formula; case; functional; ¹⁷O C_Q [MHz]; Voronoi atomic spin population ρ [electrons]
monoclinic HfO2; F_O–Si_Hf pair, charge 0, spin 1/2, on the O site with 3 Hf at a mean 2.08 Å, about C1 symmetry, nucleus: O with 1 Si at 1.68 Å and 2 Hf at 2.10 to 2.18 Å, 1.68 Å from the atom with the most spin; r2SCAN on HSE06 geometries; -2.97; 0.047